1. interstitial C near the interface of SiO2 on the polar faces of 4H-SiC (model 3), 3.6 Å into the 4H-SiC from interface 2, the C face, (000-1), of 4H-SiC against SiO2, bonded to 1 C + 3 Si at charge +2, bonded to 1 C + 3 Si at charge -2: HISS (remark: one site in one model; includes a wider rearrangement of the stack; not converged with the cell's size; its depth differs with its charge; the same calculation in HSE06 missed its lab check) thermodynamic charge-state transition energy (-1/-2) measured from the valence band top of 4H-SiC 2.91 eV